Calculated properties

Formula; Case; Functional; Remark; E_seg relative to an interstitial site in bulk Ir (negative if bound) [eV]
B solute at the Σ7(321)[-111] STGB of fcc Ir; most favorable interstitial site, 1 solute per 0.83 nm² of boundary; DFT (r2SCAN); this method missed its lab check; -1.63